Computed values

| crystal | symmetry | case | theory | remark | computed band gap [eV] |
|---|---|---|---|---|---|
| In2GaAlS6 | P-6m2 | at 1 GPa | GW (G0W0 from PBE) | doubtful: the step to a band edge, which was taken from another method's bands, may not hold here | 1.00 |